Calculated properties

* Zr2MoCu, (110) film, about 7 Å thick, with Au for the outermost Cu: vdW-DF3-opt2 work function 4.5 eV
* Sc3AgAl3Ge2(10-10) (space group P-62m), 5.8 Å thick film: HSE work function 3.4 eV
* TiIr2(100) (space group Cmmm), 7.7 Å thick film: r2SCAN+rVV10 density of states within about 0.2 eV of the Fermi level 0.829 states/eV per atom
* Li2CoGeS4 (space group Pc), Al_Co, substitution level 1/4: PBE0-1/3 computed gap between filled and empty levels 2.716 eV, net spin moment of the cell 8 μB, largest spin moment on one atom 2.652 μB
* Nb2Co3Cu (space group R-3m), neutral Co vacancy, 24-atom cell: HSE (remark: doubtful: the cells may be in different spin or electronic states, so their differences needn't come from the stated change) density of states within about 0.4 eV of the Fermi level 0.540 states/eV per atom, net spin moment of the cell 26.33 μB
* HfAg3(100) (space group P4/nmm), 9.6 Å thick film: r2SCAN+rVV10+SOC density of states within about 0.2 eV of the Fermi level 0.424 states/eV per atom
* MnPt2Ag (space group P2/m), Au substituting for Pt, 1 in 16: OFR2 (remark: doubtful: it includes the strain energy of another functional's geometry) substitution energy 0.3 eV
* YLuSc2O6 (space group R3), neutral V_Sc (site 2 of 2), supercell of 40 atoms: HSE computed widest gap near the Fermi level 3.896 eV, computed gap between filled and empty levels 1.944 eV, net spin moment of the cell 3 μB, largest spin moment on one atom 0.700 μB